Calculated properties

A neutral chromium vacancy (site 2 of 2) in Cr3Mo5N8 in Pmm2 (32-atom cell, from the pure elements) was studied in PBEsol (remark: doubtful: the cells may be in different spin or electronic states, so their differences needn't come from the stated change), where its defect formation energy equals 1.56 eV.